Simulation summary

| Crystal | Space group | Functional | Theoretical minimum direct band gap [eV] |
|---|---|---|---|
| ThZr(CN₂)N₂ | R3m | HSE06 hybrid DFT | 2.57 |
| Rb2BrF3 | C2/m | HSE06 hybrid DFT | 5.05 |
| RbKTe2 | P-62m | HSE06 hybrid DFT | 1.69 |
| BiI₂Br | Immm | HSE06 hybrid DFT | 1.71 |
| SrCd₂As₂ | P3̄m1 | HSE06 hybrid DFT | 0.87 |
| Ge₂As₂Se₅ | P3̄m1 | HSE06 hybrid DFT | 0.71 |
| LiInSiTe₄ | I4̄ | HSE06 hybrid DFT | 2.59 |
| ordered Na₀.₅Li₀.₅Br | Pmn2₁ | HSE06 hybrid DFT | 5.25 |
| Pb(HCO₂)₂ | Imm2 | HSE06 hybrid DFT | 5.33 |
| HgWO4 | C2/c | HSE06 hybrid DFT | 4.06 |
| LiAgTe | Pnma | HSE06 hybrid DFT | 1.36 |
| infinite-layer SrFeO2 | P4/mmm | HSE06 hybrid DFT | 2.09 |